Computed values

SiO2-capped Si0.5Ge0.5(001) pseudomorphically strained to silicon, model's only Si atom bonded to three O and one Ge in the Si0.5Ge0.5 in a stack by PBEsol on HSE06 geometries (remark: atoms' shifts narrowly missed their lab check; one small model of the interface; the alloy is an ordered stand-in; the frozen core made Si's shifts 12% too large in test molecules) -> initial-state Si 2p binding-energy shift (relative to the mean line inside the Si0.5Ge0.5) 1.65 eV
Si4O5N2/Si(001) stack, model's only Si atom bonded to three O and one Si in the Si in a stack by PBEsol on HSE06 geometries (remark: atoms' shifts narrowly missed their lab check; one small model of the interface; the frozen core made Si's shifts 12% too large in test molecules) -> initial-state Si 2p binding-energy shift (relative to the mean line inside the Si) 0.66 eV
Si2N2O on Si(001), model's only Si atom bonded to three Si and one O in the Si in a stack by PBEsol on HSE06 geometries (remark: atoms' shifts narrowly missed their lab check; one small model of the interface; the frozen core made Si's shifts 12% too large in test molecules) -> initial-state Si 2p binding-energy shift (relative to the mean line inside the Si) 0.89 eV
amorphous SiO2 sandwiched between Ru(0001) electrodes with 1.1 additional O atoms/nm², model's only Si atom bonded to three O and one Ru in the amorphous SiO2 in a stack by PBEsol on r2SCAN geometries (remark: atoms' shifts narrowly missed their lab check; one small model of the interface; the shift's zero is unsure by a few tenths of an eV; the frozen core made Si's shifts 12% too large in test molecules) -> initial-state Si 2p binding-energy shift (relative to the mean line 3 to 5.5 Å from the metal in the amorphous SiO2) -0.03 eV